We ran hybrid DFT (HSE06) on a (111)-oriented Rb₂PoBr₆ surface [Fm3̄m] (12.5 Å thick) and found that its calculated E_gap is 3.5 eV. When Mg₂CdZnSe₄ [Cm] is calculated with DFT (r2SCAN), the calculated E_gap is 1.8 eV. We ran TASK on the (100) surface of LaPdGa2Si [Imm2] (12.5 Å film) and found that its calculated E_gap is 0.0 eV. We ran DFT (PBEsol) on Mg₂CdHgTe₄ [P3m1] and found that its calculated E_gap is 0.6 eV. We ran hybrid DFT (HSE06) on a (112̄0)-oriented BaCa₂Zn₂Ga₂ surface [R3̄m] (6.8 Å thick) and found that its calculated E_gap is 0.0 eV. When a (110)-oriented SrV₃O₈ surface [C2/m] (9.3 Å thick) is calculated with DFT (PBEsol), the calculated E_gap is 0.3 eV. When a (100)-oriented BaCu₂P₂ surface [P4/nmm] (8.5 Å thick) is calculated with hybrid DFT (HSE06), the calculated E_gap is 0.0 eV. We ran r2SCAN+rVV10 on a (112̄0)-oriented Hf₂Ni₄ZnAl surface [P3̄m1] (10.1 Å thick) and found that its calculated E_gap is 0.0 eV.